First-principles data

formula & symmetry & functional & vibrational free energy (50 K) [meV/atom] & vibrational free energy (100 K) [meV/atom] & vibrational free energy (200 K) [meV/atom] & vibrational free energy (298 K) [meV/atom] & vibrational free energy (600 K) [meV/atom] & vibrational free energy (1000 K) [meV/atom] \\
\hline
rhombohedral Sc2VMoO6 & No. 146 & r2SCAN+U & 68 & 67 & 61 & 47 & -30 & -188 \\
LiLa2FeO6 & R-3 & r2SCAN+U & 62 & 60 & 50 & 33 & -58 & -234 \\
orthorhombic Ca2MgP2 & No. 36 & r2SCAN & 39 & 37 & 23 & 0.0 & -115 & -326 \\
monoclinic AgBS2 & No. 4 & r2SCAN & 55 & 51 & 32 & 5 & -115 & -330 \\
rhombohedral Ag6RhF12 & No. 148 & r2SCAN & 36 & 32 & 12 & -17 & -150 & -384 \\
tetragonal HoCrO4 & No. 98 & r2SCAN+U & 69 & 68 & 58 & 40 & -49 & -222 \\
rhombohedral K2SrNb6Cl18 & No. 148 & r2SCAN & 34 & 30 & 11 & -18 & -150 & -383 \\
Cu(IO3)2·2H2O & P21/c & r2SCAN+rVV10 & 130 & 129 & 120 & 105 & 29 & -119 \\